crystal & symmetry & system & method & remark & formation energy E_f [eV] \\
\hline
YAuBi2 & P4/mmm & neutral Au-on-Bi antisite, 32-atom cell, from the pure elements & r²SCAN+rVV10 & - & -0.21 \\
AgAlMo5Ru & Pmm2, no. 25 & neutral vacancy on the Ag sublattice (VAg), 32-atom cell, from the pure elements & HSE06 hybrid DFT & doubtful: it includes the strain energy of another functional's geometry & 1.42 \\
FeNi6Pd & P-6m2, no. 187 & neutral vacancy on the Ni sublattice (VNi) (site 2 of 2), 24-atom cell, from the pure elements & DFT-LDA & doubtful: it includes the strain energy of another functional's geometry & 1.70 \\
Sc8GeAs5 & I-4 & neutral Sc vacancy (site 2 of 2), 28-atom cell, from the pure elements & DFT (PBEsol) & - & 1.82 \\
Cu2GeS2Te2Zn & Fmm2, no. 42 & neutral Zn on the Te site (ZnTe), 32-atom cell, from the pure elements & HSE06 hybrid DFT & doubtful: it includes the strain energy of another functional's geometry & 1.65 \\
La4RhO7 & C2/m & neutral H interstitial, 36-atom cell, from the pure elements & r²SCAN+D3(BJ)-ATM & doubtful: it includes the strain energy of another functional's geometry & -0.68 \\
At3Cd & C2, no. 5 & neutral vacancy on the At sublattice (VAt) (site 2 of 4), 32-atom cell, Cd-rich & r²SCAN+D3(BJ) & doubtful: it includes the strain energy of another functional's geometry & 0.68 \\
As2O6Ra & P-31m, no. 162 & neutral vacancy on the O sublattice (VO), 27-atom cell, from the pure elements & OFR2 & - & 3.70 \\
Ge2NbNi & P4/nmm, no. 129 & neutral Ni self-interstitial (Ni(i)), 32-atom cell, from the pure elements & HSE06 hybrid DFT & doubtful: it includes the strain energy of another functional's geometry & 0.84 \\
ordered Mg0.25Zn0.75S0.875Se0.125 & Cm, no. 8 & neutral vacancy on the S sublattice (VS) (site 4 of 7), 32-atom cell, from the pure elements & r²SCAN+rVV10 & doubtful: it includes the strain energy of another functional's geometry & 4.42 \\
In2MgO6Sn & R3, no. 146 & neutral Xe in an interstitial position (Xe(i)), 40-atom cell, from the pure elements & LAK & doubtful: it includes the strain energy of another functional's geometry & 11.43 \\
C14 TaV2 & - & neutral vacancy on the Ta sublattice (v(Ta)), 36-atom cell, Ta-rich & r²SCAN+SOC & - & 6.46 \\
ScTiSnN & P-3m1 & neutral Sn-on-Ti antisite, 32-atom cell, from the pure elements & SevenNet-0 (machine-learned potential) & - & 3.40 \\
ordered Si0.5Ge0.5 & Imm2, no. 44 & neutral vacancy on the Ge sublattice (VGe) (next to 2 Ge and 2 Si), 32-atom cell, Ge-rich & DFT (PBEsol) & - & 2.64 \\
Mg2NiAg & Fm-3m & neutral Ni vacancy, 32-atom cell, from the pure elements & MS-PBEl & - & 0.13 \\
Al5As3InN3 & Cm, no. 8 & neutral vacancy on the As sublattice (VAs) (site 1 of 3), 36-atom cell, from the pure elements & HSE06 hybrid DFT & doubtful: it includes the strain energy of another functional's geometry & 2.21 \\
NaBiF6 (sodium hexafluorobismuthate) & R-3, no. 148 & neutral vacancy on the F sublattice (VF), 32-atom cell, from the pure elements & DFT (PBEsol) & doubtful: it relaxed to a cell whose proportions differ from the given one's by over 8% & 2.43 \\
AgCo4Hf & F-43m, no. 216 & neutral N in an interstitial position (N(i)), 24-atom cell, from the pure elements & r2SCAN meta-GGA & - & 0.71 \\
Au2Pt3 & P-3m1, no. 164 & neutral vacancy on the Pt sublattice (VPt) (next to 6 Au and 6 Pt), 35-atom cell, Au-rich & r2SCAN meta-GGA & - & 1.18 \\
Ge4HfN8Si & R3m, no. 160 & neutral vacancy on the Ge sublattice (VGe) (6-fold site), 28-atom cell, from the pure elements & HSE06 hybrid DFT & doubtful: it includes the strain energy of another functional's geometry & 7.62 \\
MgSc2In & Cmcm & neutral Sc-on-In antisite, 32-atom cell, from the pure elements & SG4 & doubtful: it includes the strain energy of another functional's geometry & 1.93 \\
Al3AsIn4P6 & P1, no. 1 & neutral As on the P site (AsP) (site 3 of 6), 28-atom cell, from the pure elements & TM & doubtful: it includes the strain energy of another functional's geometry & 0.13 \\
AlCu3Ti2 & P63/mmc, no. 194 & neutral vacancy on the Al sublattice (VAl), 36-atom cell, from the pure elements & r2SCAN meta-GGA & - & 3.02 \\
La6O12Zr & R-3, no. 148 & neutral Zr on the La site (ZrLa), 38-atom cell, from the pure elements & SevenNet-l3i5 (machine-learned potential) & - & -1.78 \\
CaPd6As4 & P-6m2 & neutral Pd vacancy (11-fold site), 33-atom cell, from the pure elements & r²SCAN+D3(BJ) & doubtful: it includes the strain energy of another functional's geometry & 1.13 \\
Cd2Hg5Te7 & I-4m2, no. 119 & neutral vacancy on the Hg sublattice (VHg) (site 3 of 3), 28-atom cell, from the pure elements & r2SCAN meta-GGA & - & 1.80 \\
InAl3PAs3 & P3m1 & neutral As vacancy (site 2 of 3), 32-atom cell, from the pure elements & r2SCAN meta-GGA & - & 4.41 \\
ordered Cd0.25Zn0.75S0.625Se0.375 & P3m1, no. 156 & neutral vacancy on the S sublattice (VS) (site 3 of 5), 48-atom cell, from the pure elements & HSE06 hybrid DFT & - & 4.09 \\
As2MgNi4 & P42/mnm, no. 136 & neutral Ni on the Mg site (NiMg), 28-atom cell, from the pure elements & MACE-MPA-0 (machine-learned potential) & - & 0.82 \\
Hf2NbO8Ti & Cmmm, no. 65 & neutral Li in an interstitial position (Li(i)), 24-atom cell, from the pure elements & DFT (PBEsol) & - & -0.52 \\
AsBa2Pt8 & Cm, no. 8 & neutral vacancy on the Pt sublattice (VPt) (next to 1 As and 7 Pt), 33-atom cell, from the pure elements & SevenNet-0 (machine-learned potential) & - & 1.27 \\
GeHfPt & Pnma, no. 62 & neutral H in an interstitial position (H(i)), 24-atom cell, from the pure elements & r2SCAN meta-GGA & - & 0.63 \\